Calculated properties

According to HSE06, the complex formed by a nitrogen interstitial and a titanium-on-hafnium substitution (Nᵢ–Ti_Hf) in monoclinic HfO₂ [P2₁/c] (minimum-energy configuration at every charge state) (remark: the supercell may bias an open shell's anisotropy; not checked against measurements) has a formation energy change ΔE_form at the VBM for defect charge +2 and a -1.5% hydrostatic change in cell volume of -25 meV, a formation energy change ΔE_form at the VBM for defect charge +2 and a +1.5% hydrostatic change in cell volume of -5 meV, a strain-induced shift in formation energy under -2% in-plane biaxial strain on (001), q = +2, E_F = E_VBM of -29 meV, a strain-induced shift in formation energy under +2% in-plane biaxial strain on (001), q = +2, E_F = E_VBM of -87 meV, a ΔE_f (q = +2, E_F = E_VBM) at -1% strain under uniaxial stress along [100] of -31 meV and a ΔE_f (q = +2, E_F = E_VBM) at +1% strain under uniaxial stress along [100] of 28 meV.

According to HSE06, the complex formed by a sodium interstitial and gallium at a substitutional site (Naᵢ–Ga_Si) in c-Si (minimum-energy configuration at every charge state) has a change in defect formation energy at -1.5% volumetric strain under hydrostatic deformation, charge state 0 of 159 meV, a change in defect formation energy at +1.5% volumetric strain under hydrostatic deformation, charge state 0 of -156 meV, a strain-induced change in formation energy of the defect in charge state 0, most favourable orientation, (001) biaxial strain of -2% of 275 meV, a strain-induced change in formation energy of the defect in charge state 0, most favourable orientation, (001) biaxial strain of +2% of -254 meV, a formation energy at -1% strain under [110] uniaxial stress relative to the unstrained crystal, charge state 0, energetically most favourable orientation of 60 meV and a formation energy at +1% strain under [110] uniaxial stress relative to the unstrained crystal, charge state 0, energetically most favourable orientation of -63 meV.